| compound | space group | theory | interband ε2 (0.5 eV) | interband ε2 (0.75 eV) | interband ε2 (1 eV) | interband ε2 (1.25 eV) | interband ε2 (1.5 eV) | interband ε2 (2 eV) |
|---|---|---|---|---|---|---|---|---|
| tetragonal Sc₃Pd₄Al | I4/mmm, no. 139 | r2SCAN | 115 | 42 | 20 | 14 | 7.3 | 4.2 |